Computed values

Within TASK, a Se vacancy with added NH near the interface of amorphous HfO2 on monolayer WSe2 (1.6 Å into the monolayer WSe2 from interface 1) (remark: one site in one model; shallow levels aren't counted) is found to have a stable charge state across the band gap of monolayer WSe$_{2}$ of 0.00 e.